Computed values

clean α-Al$_2$O$_3$(0001), surface Al atom (bonded to H and 3 O; 0.6 Å above the adsorbate-free surface's top heavy atom) beside the adsorbed product of the step H2 → H* + H* (H2 dissociates at a bond to H), coverage 0.73 per nm² by HSE06 ΔSCF on r2SCAN+rVV10 geometries (remark: the product may have lower forms) → Al 2p3/2 chemical shift referenced to the substrate's own Al 2p3/2 line -0.58 eV